First-principles data

| formula | symmetry | case | method | remark | result |
|---|---|---|---|---|---|
| Si–C bond hydrolysis of the low-k SiCOH model cluster Si(CH<sub>3</sub>)<sub>2</sub>(OH)-CH<sub>3</sub> in liquid water | - | 3 further explicit waters, in pure water, dissociative path | r2SCAN-D4/SMD//B3LYP-D4 | this method missed its lab check; no saddle was found, so a constrained structure stands in for it | relative Gibbs energy of TS2 at 25 °C (forming Si–O bond, 3 H transfers, separated reactants = 0) 109.7 kJ mol⁻¹ |
| electron-impact dissociative attachment of NbO<sub>2</sub>(OH) gas forming NbO(OH) and O⁻ | - | - | B2GP-PLYP-D3(BJ)//ωB97X-D3(BJ) | not checked against measurements | thermochemical threshold at 0 K 5.56 eV |
| gaseous Fe(O2CH)2 | - | name: bis(formato)iron | ωB97M-V//ωB97X-D3(BJ) | not checked against measurements | first vertical ionization energy 9.47 eV; first adiabatic ionization energy 9.00 eV; adiabatic electron affinity including structural rearrangement of the anion 1.23 eV; VDE of the rearranged anion 2.34 eV |
| surface-bound CHCCHCO on silicon-terminated CoSi<sub>2</sub>(111) | - | - | optB88-vdW//rev-vdW-DF2 | the same calculation in rev-vdW-DF2 missed its lab check on binding energies | adsorption Gibbs free energy ΔG<sub>ads</sub>(T, p) at T = 200 °C and p = 10 Pa, harmonic approximation -1.42 eV; adsorption Gibbs free energy ΔG<sub>ads</sub>(T, p) at T = 300 °C and p = 10 Pa, harmonic approximation -1.09 eV; adsorption Gibbs free energy ΔG<sub>ads</sub>(T, p) at T = 400 °C and p = 10 Pa, harmonic approximation -0.76 eV |
| gaseous Mo(O)EtCl | - | name: chloro(ethyl)oxomolybdenum | r2SCAN-D4//ωB97X-D3(BJ) | a ground state's spin is unsure | E(triplet) − E(singlet) -0.09 eV |
| BO + O⁺ + 2e⁻ channel in the electron ionization of gas-phase BO<sub>2</sub> | - | - | PBE0-D3(BJ)//ωB97X-D3(BJ) | not checked against measurements | thermochemical threshold at 0 K 19.49 eV |
| Si<sub>44</sub>N<sub>62</sub>H<sub>26</sub> model of a-SiN:H with 20% hydrogen content | - | reaction Si-H + NH3 → Si-NH2 + H2 of one molecule with one Si-H bond, for a single 1.48 Å bond chosen for its low-energy transition state, bond lengths at the attacked atom Si–H 1.48 Å and Si–N 1.72, 1.73 and 1.75 Å, departing H bound to 1 Si | rev-vdW-DF2 on r2SCAN+rVV10 geometries | not checked against measurements; the glass is a bond-switching model | energy of the pre-reaction complex relative to the gas-phase molecule and the bare glass 0.24 eV |
| OH-terminated amorphous Al<sub>2</sub>O<sub>3</sub> (7.2 OH nm⁻²) | - | reaction [C2F3O2]* + Mo(CO)6 → [C2F3O2]Mo(CO)5* + CO at a full inhibitor layer of CF3COOH (bound by CF3COOH + OH* → C2O2F3* + H2O; 3.6 per nm²), 1.11 nm² supercell | r2SCAN+rVV10 | an unconfirmed saddle; one patch of a glass that a learned potential made; the slab has a lower form | Bader charge on the reacting O atom in the transition state -1.23 e; Bader charge on the reacting Mo atom in the transition state 1.45 e; Bader charge on the reacting C atom in the transition state 1.16 e |
| monoclinic HfO2 | P21/c | As on O's site, on the O site with 3 Hf neighbours at a mean 2.08 Å, net spin 0 μB at charge +5 and 1 μB at charge +4, in a metastable form at charge +4 | hybrid DFT (HSE06) | it has rearranged away from the named sites; one charge is never the lowest (negative U) | (4+/5+) level relative to the valence band maximum 2.78 eV; (4+/5+) level's depth below the conduction band minimum 2.94 eV |
| Ti at the Σ11 (113)[1-10] STGB in fcc Al | - | Al-site substitution, solute areal density 7.56 nm⁻² | DFT (r2SCAN) | - | minimum Ti–Al separation 2.74 Å; nearest-neighbour Ti–Ti spacing (minimum) 2.82 Å; extra boundary-normal displacement of the grains compared with the clean boundary (positive = expansion) -0.09 Å |
| a single Cu adatom on Co(0001) with Zn in a quarter of its top layer | - | - | r2SCAN+rVV10 | this method missed its lab check on metal adatoms; the added element's arrangement is assumed | energy of adsorption from the free atom (negative for stable adsorption) -3.289 eV |
| Hf-substituted wurtzite Al<sub>0.75</sub>Sc<sub>0.25</sub>N (cation-site fraction 12.5%) with compensating cation vacancies (cation-site fraction 4.17%) | - | stress-free, Al<sub>28</sub>Sc<sub>12</sub>Hf<sub>6</sub>N<sub>48</sub> SQS supercell, one configuration | DFT (r2SCAN) | - | low-frequency dielectric constant for E ⊥ c, clamped cell 9.95; ε<sub>∥</sub>(0) for E ∥ c at fixed strain 17.25 |
| TS1 (Si(NH<sub>2</sub>)<sub>3</sub>-NHCH<sub>3</sub> + HF, Si–N cleavage, SiCN cluster model, aq.) | - | 3 further explicit waters, etchant at 1 mol/L, associative path; at this point: Si-F forms | B3LYP-D4/C-PCM | - | Si-N bond distance (bond to the leaving group) 1.880 Å; unsigned wavenumber of the imaginary mode 161 cm⁻¹; internuclear distance of the nascent Si–F bond 2.310 Å; angle between the forming bond and the leaving-group bond 76 degrees |
| (0001)-oriented AlN with three-quarters of a monolayer of fluorine atoms, referenced to the topmost aluminum layer | - | surface Al atom (bonded to 3 N, and to Cl of the adsorbate; 1.8 Å below the adsorbate-free surface's top heavy atom) beside reacted AlCl3 (split into AlCl2 (on Al and F) and Cl (on Al)), surface concentration Γ = 1.00 nm⁻² | PBEsol ΔSCF on r2SCAN+rVV10 geometries | its lab check passed, but had no case like this; the slab has an unscreened polarization field; the slab's own field lowers the top's lines by roughly 0.55 eV against the substrate's; other products may be lower | XPS chemical shift of Al 2p3/2 from the substrate component 0.31 eV |
| molybdenum disilicide | No. 139 | Li diffusion via vacancies, replacing silicon, with a silicon-site vacancy as its partner | RPBE on r2SCAN geometries | the same calculation in r2SCAN missed its lab check; may not be converged with the cell's size | activation energy of diffusion at a fixed vacancy concentration 0.95 eV |
| Mo(110) with one threefold-site O atom per two top-layer Mo atoms (2×1 periodicity) | - | N atom (in C6H18HfN3; bonded to 2 C and Hf; one of 2 alike) of reacted Hf(NMe2)4 (split into C6H18HfN3 (on Mo and O) and C2H6N (on Mo)), surface concentration Γ = 0.89 nm⁻² | r2SCAN ΔSCF on r2SCAN+rVV10 geometries | its lab check passed, but had no case like this; other products may be lower; the hole is probably overscreened in this small cell | nitrogen 1s electron binding energy below the Fermi level after calibration against a single experimental peak 397.93 eV |
| IGZO | No. 10 | Li–N defect pair (Li<sub>Zn</sub>–N<sub>O</sub>), Ga and Zn ordered in rows, charge -1, spin 1/2, on the O site with 2 Ga and 2 Zn at a mean 2.03 Å, about Cs symmetry, nucleus: Ga with 4 O at 1.88 to 2.09 Å and 1 N at 1.90 Å, 1.9 Å from the atom with the most spin, mean of 2 alike | hybrid DFT (HSE06) | - | ⁶⁹Ga nuclear quadrupole coupling eQV_zz/h -22.0 MHz; EFG asymmetry (V<sub>xx</sub> − V<sub>yy</sub>)/V<sub>zz</sub> 0.66; atomic spin population (Voronoi partitioning) -0.007 electrons; spin-up minus spin-down s occupation in the atom's PAW sphere -0.007 electrons; local p-channel spin population (PAW-sphere projection) -0.010 electrons; d-orbital spin population in the atom's PAW sphere 0.004 electrons |
| MgI(NH<sub>2</sub>)⁺ → I⁺ + Mg(NH<sub>2</sub>) in the gas phase | - | - | ωB97M-V//ωB97X-D3(BJ) | not checked against measurements | energy change on dissociation at 0 K 5.02 eV |
| an isolated pair of neutral B and Mn atoms | - | lowest electronic state found, head-on collision, by centre-of-mass energy | scalar-relativistic r2SCAN | not checked against measurements | minimum approach distance at an energy of 1 eV 1.335 Å; minimum approach distance at an energy of 3 eV 1.244 Å; minimum approach distance at an energy of 10 eV 1.080 Å; minimum approach distance at an energy of 30 eV 0.895 Å; minimum approach distance at an energy of 100 eV 0.683 Å; minimum approach distance at an energy of 300 eV 0.4971 Å |
| isolated neutral As–Ag atom pair | - | CM-frame energies, classical scattering off the repulsive wall of the lowest electronic state found | scalar-relativistic LDA | not checked against measurements | momentum-transport cross section for collisions at 100 eV 4.42 Å²; momentum-transport cross section for collisions at 300 eV 2.89 Å²; momentum-transport cross section for collisions at 1000 eV 1.59 Å²; momentum-transport cross section for collisions at 3000 eV 0.839 Å² |
| polar orthorhombic (Pca21) Hf0.5Zr0.5O2 with Lu on 6.25% of the cation sites and Ta on 6.25% of the cation sites | - | stress-free, one quasi-random Hf14Zr14Lu2Ta2O64 cell, single domain, axis 1 the long one and 3 along the polarization as counted from fluorite | r2SCAN+rVV10 | - | clamped-ion piezoelectric constant e33 0.64 C m⁻²; relaxed-ion minus clamped-ion piezoelectric constant e33 -2.14 C m⁻²; clamped-ion elastic stiffness C33 438 GPa |
| gas-phase reaction TiF(OH)3 → Ti(OH)3 + F | - | - | ωB97M-V//PBE0-D3(BJ) | - | bond dissociation enthalpy, ΔH_298 549.0 kJ mol⁻¹; Gibbs free energy of reaction at 298 K and 1 bar 507 kJ mol⁻¹; Gibbs free energy of reaction at 500 K and 1 bar 479 kJ mol⁻¹; Gibbs free energy of reaction at 700 K and 1 bar 450 kJ mol⁻¹ |
| a-Si<sub>3</sub>N<sub>4</sub> with 4.3 NH<sub>2</sub>/nm² and 4.3 NH/nm² | - | reaction N-H* + Ta(NMe2)5 → N-Ta(NMe2)4* + HNMe2 (Ta(NMe2)5 = pentakis(dimethylamido)tantalum), 1.16 nm² surface unit cell, gas-phase pressure of 10 Pa | transition-state theory on optB88-vdW//r2SCAN+rVV10 | r2SCAN+rVV10 missed its lab check on sticking probabilities; its edge-sharing tetrahedra may be unusually reactive; one patch of a glass that a learned potential made; the slab has a lower form | base-10 logarithm of the per-site net rate in s⁻¹ at 150 °C, assuming no competing reactions 3.6; base-10 logarithm of the per-site net rate in s⁻¹ at 250 °C, assuming no competing reactions 2.4; base-10 logarithm of the per-site net rate in s⁻¹ at 350 °C, assuming no competing reactions 1.5; base-10 logarithm of the per-site net rate in s⁻¹ at 450 °C, assuming no competing reactions 0.8 |
| gas-phase reaction CH4 → CH3 + H | - | - | ωB97M-V//PBE0-D3(BJ) | - | bond dissociation enthalpy, ΔH_298 438.7 kJ mol⁻¹; Gibbs free energy of reaction at 298 K and 1 bar 402 kJ mol⁻¹; Gibbs free energy of reaction at 500 K and 1 bar 376 kJ mol⁻¹; Gibbs free energy of reaction at 700 K and 1 bar 348 kJ mol⁻¹ |
| Be and Hf co-doped wurtzite AlN (8.33% and 8.33% of cation sites, respectively) | - | stress-free, Al<sub>40</sub>Be<sub>4</sub>Hf<sub>4</sub>N<sub>48</sub> SQS supercell, one configuration | r2SCAN+rVV10 | - | low-frequency dielectric constant for E ⊥ c, clamped cell 8.72; ε<sub>∥</sub>(0) for E ∥ c at fixed strain 13.54 |
| 3C-gallium phosphide | - | interstitial O, neutral charge state, defect density 1×10²⁰ cm⁻³ | PBEsol (partly with r2SCAN force constants) + T-matrix and Boltzmann transport | the same calculation in r2SCAN missed its lab check; rough, as an atom is too loosely held to be harmonic | lattice thermal conductivity κ<sub>L</sub> at room temperature with the defect modeled as a massless force-constant perturbation 50.7 W/mK |
| amorphous In-Ga-Zn oxide (In:Ga:Zn = 3:2:1) | - | Zn atom (bonded to 4 O; 3.85 Å from the defect) at an O vacancy (charge 0; the missing O was bonded to 2 In and 2 Ga; nearest metals In at 2.1 Å, In at 2.1 Å, Ga at 2.1 Å, Ga at 2.4 Å and In at 3.5 Å) | LAK on r2SCAN geometries | such values missed their lab check; a learned potential made the glass | ⁶⁷Zn quadrupole coupling constant (C_Q) 20.9 MHz |
| electron-induced ion-pair dissociation of gaseous CF3OCHF2 into CF3⁺ and CHF2O⁻ | - | parent molecule: difluoromethyl trifluoromethyl ether | ωB97M-V//ωB97X-D3(BJ) | not checked against measurements | thermochemical threshold at 0 K 9.70 eV |
| first transition state in the aqueous cleavage of the Si-O bond of Si(OSi(OH)3)2F-OSi(OH)3 (a cluster model of SiO2) by HF2⁻ | - | 3 further explicit waters, etchant at 1 mol/L, associative path; at this point: Si-F forms and H transfer | ωB97M-V/SMD//B3LYP-D4 | - | Si-O Wiberg bond order (bond to the leaving group) 0.64; IAO partial charge of the central Si 1.98 e; intrinsic atomic orbital (IAO) charge of the departing oxygen -1.03 e; Wiberg bond index of the forming Si–F bond 0.22 |
| otherwise clean Si(001)-2×1 with one C atom in the nearest top site of the same kind that isn't bonded to the site | - | reaction SiH2Cl* → SiHCl* + H* (decomposition of an adsorbed fragment; the group's H moves to a surface Si atom that is three or more bonds from its site, and its Si atom bonds to a surface C atom that is two bonds from its site) at the two atoms of one dimer (Si-SiH2Cl and Si-Cl), 2.36 nm² surface cell | RPBE//r2SCAN+rVV10 | not checked against measurements; the reference surface relaxed to a lower form | reaction energy (negative = exothermic) -0.19 eV; ΔE to the best-site product found -0.58 eV |
| aqueous-phase [Mn(H<sub>3</sub>SiO<sub>4</sub>)(H<sub>2</sub>O)<sub>5</sub>]+ | - | octahedral, sextet, ligand bound by 1 O, protonated at O ×3; ligand, in any protonation state: silicate | ωB97M-V/SMD//B3LYP-D4 with no outer waters | - | HOMO eigenvalue -9.048 eV; lowest unoccupied MO energy (orbital may be spatially diffuse) 0.375 eV; continuum solvation free energy ΔG<sub>solv</sub> -357.7 kJ mol⁻¹; dipole moment in the center-of-mass frame 13.00 D |
| α-quartz SiO2 | P3221 | interstitial Ag, charge 0, spin 1/2, about C2 symmetry, nucleus: O with 2 Si at 1.63 to 1.64 Å and 1 Ag at 2.36 Å, 2.36 Å from the atom with the most spin, mean of 2 alike | hybrid DFT (HSE06) | this charge is never the stable one | principal component of A(¹⁷O) with the smallest absolute value -18.1 MHz; ¹⁷O principal hyperfine coupling constant (middle by magnitude) -18.1 MHz; ¹⁷O principal hyperfine coupling constant (largest in magnitude) -23.3 MHz; core-polarization contribution to the ¹⁷O isotropic hyperfine coupling constant 0.89 MHz |